1. monoclinic W₄Sc₉O₂₆ (space group #12): r2SCAN+U theoretical energy band gap 0.29 eV
2. monoclinic Al₁₆Gd₈La₈O₄₇ (space group #6): hybrid DFT (HSE06) theoretical energy band gap 2.41 eV